Simulation summary

[PET-OMAD-S (machine-learned potential)] tetragonal tungstic oxide (P4/ncc, No. 130): energy relative to the P21/c structure = 2.61 meV/atom
[PBE] HfPtSe₄ (P2/m, No. 10) (remark: doubtful: it includes the strain energy of another functional's geometry): formation energy = -0.79 eV/atom
[PBE] Hf₃NbO₈ (Pmm2, No. 25) (remark: doubtful): density of states within about 0.4 eV of the Fermi level = 0.308 states/eV per atom
[PBEsol] Ti₃NiSi₄ (Pm, No. 6): density of states within about 0.2 eV of the Fermi level = 0.486 states/eV per atom
[PBEsol] Fe₇Co₅Ni₂ (P2/m, No. 10): formation energy = 0.01 eV/atom
[PBE] TaNb₂C₃ (Immm, No. 71): formation energy = -0.63 eV/atom
[PBE] ScGaN2 (R-3m), -0.5% biaxial strain in the (10-10) plane: static dielectric constant = 51.6
[PBEsol] Ge3Si3N8 (C2) (remark: doubtful: it includes the strain energy of another functional's geometry): formation energy = -0.59 eV/atom